Calculated properties

- Sr6Co2C6P5N [Pm]: SevenNet-l3i5 (machine-learned potential) energy of mixing from Sr3CoC3N3 and Sr3CoC3P3 in the P63/m structure 8.408 meV/atom